Simulation summary

At the DFT-PBEsol level, Fe1 Nb1 O6 Pb1 Sr1 (space group F4̄3m, no. 216) (remark: not the ground state; doubtful: two programs disagree under PBEsol) shows a volume of 12.5 Å³ per atom. According to DFT-r2SCAN, Cu1 Ge2 Mn1 Y1 (space group I4̄m2, no. 119) (-1.5% uniaxial strain along [110]) has a volume of 17.3 Å³ per atom.